Simulation summary

When the Al adatom on fcc Al(100) (ideal cut) is calculated with PBEsol + transition-state theory with r2SCAN vibrations (remark: the same calculation in r2SCAN missed its lab check), the log10 D of the defect itself, not weighted by its concentration, in cm²/s at 300 °C is -5.5, the lg(δD_s) for surface mass transport (δD_s in cm³/s, 100 °C) is -21.2, the lg(δD_s) for surface mass transport (δD_s in cm³/s, 300 °C) is -17.5 and the lg(δD_s) for surface mass transport (δD_s in cm³/s, 400 °C) is -16.4. When a surface Ga atom (bonded to 3 N, and to O of the adsorbate; level with the adsorbate-free surface's top heavy atom) beside intact adsorbed EtOH on bare GaN(10-10) (coverage 1.01 per nm²) is calculated with r2SCAN ΔSCF on r2SCAN+rVV10 geometries (remark: its lab check passed, but had no case like this; its calibration, in a metal, may not carry over; at best metastable, as a reacted form is lower), the Ga 2p3/2 BE (vs. E$_{vac}$ of the adsorbate-free surface, one-point calibration to experiment) is 1121.85 eV. When Te on O's site in monoclinic HfO2 [P21/c] (on the O site with 3 Hf neighbours at a mean 2.08 Å, net spin 1 μB at charge +3 and 0 μB at charge +2, in a metastable form at charge +3) is calculated with r2SCAN + one-dimensional multiphonon theory with HSE06 coupling (remark: it has rearranged away from the named sites; one charge is never the lowest (negative U); the host also self-traps holes; the repulsion is overstated; depends on where the coupling is taken; such values missed their lab check badly, and real capture can be far faster), the direct NMP hole capture cross section, 300 K, charge state +2 is 4.9e-21 cm². When gaseous CH3CO (name: acetyl radical) is calculated with r2SCAN-D4//ωB97X-D3(BJ) (remark: not checked against measurements), the first vertical ionization energy is 8.56 eV and the anion vertical electron detachment energy (VEDE) is 0.55 eV.